r²SCAN+U predicts that F5Fe3O (space group C2/m, no. 12) (300 K) has a median free path of the heat carriers of 19 nm, a median velocity of the phonons responsible for heat conduction of 2.9 km s⁻¹ and a median τph (heat carriers) of 5.9 ps. r²SCAN+U predicts that AsLiMnO5 (space group P-1, no. 2) (600 K) has a median free path of the heat carriers of 9.5 nm, a median velocity of the phonons responsible for heat conduction of 3.8 km s⁻¹ and a median τph (heat carriers) of 2.6 ps. r²SCAN gives baddeleyite-type TiO2 (space group P21/c) (at 600 K) a median free path of the heat carriers of 4.3 nm, a median velocity of the phonons responsible for heat conduction of 3.9 km s⁻¹ and a median τph (heat carriers) of 1.0 ps. r²SCAN gives YVOSe2 (space group C2/m) (at 300 K) a median free path of the heat carriers of 15 nm, a median velocity of the phonons responsible for heat conduction of 2.5 km s⁻¹ and a median τph (heat carriers) of 6.2 ps. r²SCAN predicts that calcium orthostannate (Ca2SnO4) (space group Pbam, no. 55) (300 K) has a median free path of the heat carriers of 33 nm, a median velocity of the phonons responsible for heat conduction of 3.5 km s⁻¹ and a median τph (heat carriers) of 8.4 ps. r²SCAN+U gives Co3Mg2O8 (space group P63mc, no. 186) (300 K) a median free path of the heat carriers of 76 nm, a median velocity of the phonons responsible for heat conduction of 4.2 km s⁻¹ and a median τph (heat carriers) of 15 ps. r²SCAN gives GeSiO4 (space group I-4) (at 600 K) a median free path of the heat carriers of 6.1 nm, a median velocity of the phonons responsible for heat conduction of 3.7 km s⁻¹ and a median τph (heat carriers) of 1.5 ps. r²SCAN+U gives F6Fe2Li (space group P42nm, no. 102) (300 K) a median free path of the heat carriers of 12 nm, a median velocity of the phonons responsible for heat conduction of 2.7 km s⁻¹ and a median τph (heat carriers) of 3.8 ps. r²SCAN+rVV10 gives Mo3S4Te4W (space group P-6m2, no. 187) (300 K) a median free path of the heat carriers of 170 nm, a median velocity of the phonons responsible for heat conduction of 2.7 km s⁻¹ and a median τph (heat carriers) of 45 ps. r²SCAN gives O6Pt2Sr (space group P-31m, no. 162) (600 K) a median free path of the heat carriers of 11 nm, a median velocity of the phonons responsible for heat conduction of 2.2 km s⁻¹ and a median τph (heat carriers) of 4.9 ps. r²SCAN+rVV10 predicts that Bi4Th3 (space group I-43d, no. 220) (600 K) has a median free path of the heat carriers of 10 nm, a median velocity of the phonons responsible for heat conduction of 1.6 km s⁻¹ and a median τph (heat carriers) of 7.0 ps. r²SCAN+U predicts that olivine-type CaGeMnO4 (600 K) has a median free path of the heat carriers of 19 nm, a median velocity of the phonons responsible for heat conduction of 3.1 km s⁻¹ and a median τph (heat carriers) of 5.3 ps. r²SCAN+U gives CoLa2O6Ti (space group P21/c, no. 14) (600 K) a median free path of the heat carriers of 19 nm, a median velocity of the phonons responsible for heat conduction of 3.0 km s⁻¹ and a median τph (heat carriers) of 6.0 ps. r²SCAN predicts that post-titanite CaGe2O5 (300 K) has a median free path of the heat carriers of 63 nm, a median velocity of the phonons responsible for heat conduction of 4.0 km s⁻¹ and a median τph (heat carriers) of 15 ps. r²SCAN+rVV10 predicts that Nd4N2Te3 (space group Pnma) (at 300 K) has a median free path of the heat carriers of 13 nm, a median velocity of the phonons responsible for heat conduction of 1.8 km s⁻¹ and a median τph (heat carriers) of 7.3 ps. r²SCAN gives ZnBeGe2N4 (space group I-4) (at 600 K) a median free path of the heat carriers of 62 nm, a median velocity of the phonons responsible for heat conduction of 4.1 km s⁻¹ and a median τph (heat carriers) of 14 ps. r²SCAN+U gives Ag2NiO4Pd (space group P2/m, no. 10) (300 K) a median free path of the heat carriers of 50 nm, a median velocity of the phonons responsible for heat conduction of 3.1 km s⁻¹ and a median τph (heat carriers) of 15 ps. r²SCAN predicts that CrEuO6Te (space group P-31c, no. 163) (300 K) has a median free path of the heat carriers of 34 nm, a median velocity of the phonons responsible for heat conduction of 2.6 km s⁻¹ and a median τph (heat carriers) of 12 ps. r²SCAN predicts that Ga2O7SiSr2 (space group P21, no. 4) (600 K) has a median free path of the heat carriers of 19 nm, a median velocity of the phonons responsible for heat conduction of 3.0 km s⁻¹ and a median τph (heat carriers) of 5.5 ps. r²SCAN gives magnesium nitride (Mg3N2) (space group R-3c, no. 167) (600 K) a median free path of the heat carriers of 14 nm, a median velocity of the phonons responsible for heat conduction of 4.9 km s⁻¹ and a median τph (heat carriers) of 2.6 ps. r²SCAN+rVV10 gives CaYCuTe3 (space group P21/m) (at 300 K) a median free path of the heat carriers of 34 nm, a median velocity of the phonons responsible for heat conduction of 1.9 km s⁻¹ and a median τph (heat carriers) of 19 ps. r²SCAN predicts that O11P2W2 (space group Pnma, no. 62) (600 K) has a median free path of the heat carriers of 5.7 nm, a median velocity of the phonons responsible for heat conduction of 2.1 km s⁻¹ and a median τph (heat carriers) of 3.1 ps. r²SCAN predicts that CrO6PdSn (space group P42nm, no. 102) (600 K) has a median free path of the heat carriers of 24 nm, a median velocity of the phonons responsible for heat conduction of 3.7 km s⁻¹ and a median τph (heat carriers) of 5.7 ps. r²SCAN+rVV10 gives platinum disulfide (PtS2) (space group R-3m, no. 166) (600 K) a median free path of the heat carriers of 98 nm, a median velocity of the phonons responsible for heat conduction of 3.0 km s⁻¹ and a median τph (heat carriers) of 24 ps. r²SCAN gives CoNa6Se4 (space group P63mc, no. 186) (300 K) a median free path of the heat carriers of 17 nm, a median velocity of the phonons responsible for heat conduction of 1.9 km s⁻¹ and a median τph (heat carriers) of 7.7 ps. r²SCAN+U gives CaH2Mn2NaO12P3 (space group C2/c, no. 15) (300 K) a median free path of the heat carriers of 19 nm, a median velocity of the phonons responsible for heat conduction of 3.1 km s⁻¹ and a median τph (heat carriers) of 4.7 ps. r²SCAN+rVV10 predicts that LaY2ScSe6 (space group R3) (at 300 K) has a median free path of the heat carriers of 46 nm, a median velocity of the phonons responsible for heat conduction of 1.9 km s⁻¹ and a median τph (heat carriers) of 19 ps. r²SCAN gives GaGdGe2O7 (space group P21/c, no. 14) (600 K) a median free path of the heat carriers of 21 nm, a median velocity of the phonons responsible for heat conduction of 2.9 km s⁻¹ and a median τph (heat carriers) of 5.1 ps. r²SCAN predicts that Ca7Mg2N6 (space group C2/m, no. 12) (300 K) has a median free path of the heat carriers of 6.0 nm, a median velocity of the phonons responsible for heat conduction of 3.9 km s⁻¹ and a median τph (heat carriers) of 1.4 ps. r²SCAN gives Mn2MoP12 (space group C2/c, no. 15) (600 K) a median free path of the heat carriers of 42 nm, a median velocity of the phonons responsible for heat conduction of 4.8 km s⁻¹ and a median τph (heat carriers) of 8.8 ps. r²SCAN+rVV10 gives ordered Hg0.5Zn0.5Se (space group Pmn21, no. 31) (300 K) a median free path of the heat carriers of 7.5 nm, a median velocity of the phonons responsible for heat conduction of 1.5 km s⁻¹ and a median τph (heat carriers) of 4.3 ps. r²SCAN predicts that BaMnPF (space group P4/nmm) (at 300 K) has a median free path of the heat carriers of 43 nm, a median velocity of the phonons responsible for heat conduction of 2.2 km s⁻¹ and a median τph (heat carriers) of 19 ps.